First-principles data

PBEsol gives a Ni_Ru substitutional defect at the Σ7 (321)[-111] symmetric tilt GB in RuAl (CsCl type) (one solute per 1.00 nm² of boundary area) (remark: not checked against measurements) a segregation energy at the most stable site, relative to a substitutional site in bulk RuAl (negative = favorable segregation) of -0.56 eV.